Computed values

Mg3MnO2(BO3)2 (C2/m)
functional: HSE06
calculated min. direct gap: 2.87 eV

CsCoNpSe3 (Cmcm)
functional: r2SCAN+rVV10
avg. Bader vol. (Cs): 36.9 Å³
avg. Bader vol. (Co): 14.6 Å³
avg. Bader vol. (Np): 20.2 Å³
avg. Bader vol. (Se): 34.2 Å³

Ca2Cu3Ga5 (Ibam)
functional: r2SCAN
plasma frequency ωp: 5.21 eV
Fermi velocity vF (rms): 7.04 ×10⁵ m/s
product of resistivity and mean free path: 13.5 ×10⁻¹⁶ Ω m²
ħω_p,min: 5.09 eV
largest intraband plasma frequency: 5.38 eV
resistivity–mean free path product along the best axis: 12.1 ×10⁻¹⁶ Ω m²

SrPtGaAl2 (I4mm)
functional: r2SCAN
absorptive part of the interband relative permittivity at 0.5 eV: 23
absorptive part of the interband relative permittivity at 0.75 eV: 24
absorptive part of the interband relative permittivity at 1 eV: 34
absorptive part of the interband relative permittivity at 1.25 eV: 33
absorptive part of the interband relative permittivity at 1.5 eV: 26
absorptive part of the interband relative permittivity at 2 eV: 18